Computed values

With rev-vdW-DF2, we obtain for indium bismuth sulfide (In₅BiS₉) [Cm] a CBM effective mass of 0.44 m0. With LAK, we obtain for monoclinic Ag₂CO₃ (uniaxial strain ε = +0.75% along [100]) a CBM effective mass of 0.66 m0. With r²SCAN+D3(BJ), we obtain for trippkeite (CuAs₂O₄) ((110)-plane biaxial strain: +1.5%) (remark: doubtful) a CBM effective mass of 3.67 m0. Calculations on CO₂ [C222₁] with PBEsol yield a CBM effective mass of 1.75 m0. With r²SCAN, we obtain for La2NiZrO6 [R-3] (remark: not the ground state; doubtful) a CBM effective mass of 1.36 m0. With HSE06, we obtain for KCrS₂O₈ [P3̄] (remark: doubtful) a CBM effective mass of 6.64 m0. With r²SCAN, we obtain for C₈H₁₀N₂ [P2₁/c] a CBM effective mass of 1.55 m0. With SCAN, we obtain for Li2GeBr4 [I4/mmm] a CBM effective mass of 0.17 m0.